Calculated properties

monoclinic FeCoNiB3 (iron cobalt nickel boride) (Pm, #6), point defect Co(Fe)^0 (site 1 of 2), 48-atom simulation cell by DFT (r2SCAN) (remark: doubtful: the cells may be in different spin or electronic states, so their differences needn't come from the stated change) → spin polarization near E_F 0.20 %, net μ_spin per cell 7.468 μB
monoclinic TaNb4Ga3 intermetallic (C2/c, #15) by r²SCAN+SOC → near-Fermi-level density of states (DOS, window half-width ≈ 0.4 eV) 0.605 states/eV per atom
monoclinic ordered VPtS0.5Se3.5 (Pm, #6), point defect Te(Se) (site 2 of 7), 1 out of 14 by BEEF-vdW → near-Fermi-level density of states (DOS, window half-width ≈ 0.4 eV) 0.420 states/eV per atom, spin polarization near E_F 52.75 %, net μ_spin per cell 3.846 μB, largest on-site spin moment 1.152 μB
WNi3 (I4/mmm), neutral W vacancy, 36-atom cell by r²SCAN+rVV10 → near-Fermi-level density of states (DOS, window half-width ≈ 0.4 eV) 0.596 states/eV per atom